Computed values

When Al₆Re [Cmcm] (0.2 at.% excess Al) is calculated with RPBE + dilute-defect thermodynamics (remark: the same calculation in r2SCAN missed its lab check on diffusion in compounds; a lower path may exist), the effective Arrhenius activation energy at 300 °C for interstitial diffusion of Re along [010], defect formation included is 5.04 eV.